Calculations on a largely disordered Sr3Ni gate on Al2O3 with r2SCAN with HSE06 band edges (remark: a learned potential made the glass; doubtful) yield a p-type Schottky barrier of 5.563 eV. With r2SCAN with hybrid band edges, we obtain for amorphous Zr1O1.45N0.36 on GaN (remark: a learned potential made the glass) a valence band offset (hole barrier) of 0.199 eV. Calculations on Bi2Se3 monolayer contacted by Cu(100) with r2SCAN+rVV10 with HSE06 band edges (remark: the sheet didn't stay whole; this method failed a lab check: a barrier's change between two contacts, against spectra) yield a p-type Schottky barrier of 1.609 eV. Calculations on Y0.9Al0.1O1.5 in contact with 4H-SiC with r2SCAN with hybrid band edges (remark: a learned potential made the glass) yield a valence band offset (hole barrier) of 2.401 eV. Calculations on P42/mnm IrO2(100) on R3c BiAlO3(11-20) with r2SCAN+rVV10 with HSE06 band edges (remark: this method failed a lab check: a barrier's change between two metals on one substrate) yield a p-type Schottky barrier of 2.43 eV. With r2SCAN with HSE06 band edges, we obtain for crystalline Y on amorphous HfO2 with 7 O/nm² between them (remark: a learned potential made the glass; doubtful) a p-type Schottky barrier of 4.71 eV. Calculations on an Y gate on ZrO2 with r2SCAN with HSE06 band edges (remark: a learned potential made the glass; doubtful) yield a p-type Schottky barrier of 4.337 eV. With r2SCAN with hybrid band edges, we obtain for Be0.7Zr0.3O1.3 in contact with GaN (remark: a learned potential made the glass) a valence band offset (hole barrier) of 1.488 eV. Calculations on crystalline Cu3Ni on amorphous ZrO2 with r2SCAN with HSE06 band edges (remark: a learned potential made the glass; doubtful) yield a p-type Schottky barrier of 3.309 eV. Calculations on crystalline PdRu on amorphous Al2O3 with 4.5 O/nm² between them with r2SCAN with HSE06 band edges (remark: a learned potential made the glass; doubtful) yield a p-type Schottky barrier of 2.699 eV. Calculations on amorphous Si0.9Ti0.1O1.22N0.52 on 4H-SiC with r2SCAN with hybrid band edges (remark: a learned potential made the glass) yield a valence band offset (hole barrier) of 1.331 eV. Calculations on Y3Pt on amorphous Al2O3 with r2SCAN with HSE06 band edges (remark: a learned potential made the glass; doubtful) yield a p-type Schottky barrier of 4.981 eV. Calculations on a crystalline Pd3W gate on HfSiO4, with 4.5 O/nm² at the interface with r2SCAN with HSE06 band edges (remark: a learned potential made the glass; doubtful) yield a p-type Schottky barrier of 3.229 eV. With r2SCAN with HSE06 band edges, we obtain for a crystalline Re gate on HfO2 (remark: a learned potential made the glass; doubtful) a p-type Schottky barrier of 3.536 eV. With r2SCAN with hybrid band edges, we obtain for amorphous Hf0.8Ba0.2O1.8 on 4H-SiC (remark: a learned potential made the glass) a valence band offset (hole barrier) of 2.195 eV. Calculations on Nb2Zr2O9 in contact with 4H-SiC with r2SCAN with hybrid band edges (remark: a learned potential made the glass) yield a valence band offset (hole barrier) of 2.328 eV. Calculations on VB(010) (Cmcm)/Bi2Se3(0001) (R-3m) with r2SCAN+rVV10 with HSE06 band edges (remark: this method failed a lab check: a barrier's change between two metals on one substrate) yield a p-type Schottky barrier of 0.92 eV. Calculations on a crystalline Mo3ZrC4 gate on HfSiO4 with r2SCAN with HSE06 band edges (remark: a learned potential made the glass; doubtful) yield a p-type Schottky barrier of 4.214 eV. Calculations on a MoSi3 gate on ZrO2 with r2SCAN with HSE06 band edges (remark: a learned potential made the glass; doubtful) yield a p-type Schottky barrier of 3.916 eV. Calculations on amorphous Al0.9Zr0.1O1.13N0.28 on GaN with r2SCAN with hybrid band edges (remark: a learned potential made the glass) yield a valence band offset (hole barrier) of 0.651 eV. With r2SCAN with HSE06 band edges, we obtain for a crystalline Tc3Ru gate on ZrO2, with 7 O/nm² at the interface (remark: a learned potential made the glass; doubtful) a p-type Schottky barrier of 3.029 eV. Calculations on Ga0.6Hf0.4O1.24N0.31 in contact with GaN with r2SCAN with hybrid band edges (remark: a learned potential made the glass) yield a valence band offset (hole barrier) of 0.546 eV. Calculations on a crystalline TaC gate on HfO2, with 2 O/nm² at the interface with r2SCAN with HSE06 band edges (remark: a learned potential made the glass; doubtful) yield a p-type Schottky barrier of 3.404 eV. With r2SCAN with HSE06 band edges, we obtain for a crystalline HfW gate on ZrO2, with 2 O/nm² at the interface (remark: a learned potential made the glass; doubtful) a p-type Schottky barrier of 4.24 eV. Calculations on CaSr on amorphous Al2O3 with r2SCAN with HSE06 band edges (remark: a learned potential made the glass; doubtful) yield a p-type Schottky barrier of 5.09 eV. Calculations on crystalline Zr3TaC4 on amorphous Al2O3 with 7 O/nm² between them with r2SCAN with HSE06 band edges (remark: a learned potential made the glass; doubtful) yield a p-type Schottky barrier of 4.279 eV. With r2SCAN with hybrid band edges, we obtain for Sc0.8B0.2O1.5 in contact with GaN (remark: a learned potential made the glass) a valence band offset (hole barrier) of 1.182 eV. With r2SCAN with HSE06 band edges, we obtain for crystalline Mo3AlC4 on amorphous HfO2 with 4.5 O/nm² between them (remark: a learned potential made the glass; doubtful) a p-type Schottky barrier of 3.878 eV. With r2SCAN with HSE06 band edges, we obtain for largely disordered Ir3La on amorphous ZrO2 (remark: a learned potential made the glass; doubtful) a p-type Schottky barrier of 3.875 eV. With r2SCAN with hybrid band edges, we obtain for amorphous AlSmO3 on GaN (remark: a learned potential made the glass; 4f levels left out) a valence band offset (hole barrier) of 1.169 eV. Calculations on a crystalline Cu3Ti gate on HfO2 with r2SCAN with HSE06 band edges (remark: a learned potential made the glass; doubtful) yield a p-type Schottky barrier of 3.982 eV. Calculations on a crystalline V3AlN4 gate on Al2O3 with r2SCAN with HSE06 band edges (remark: a learned potential made the glass; doubtful) yield a p-type Schottky barrier of 4.928 eV.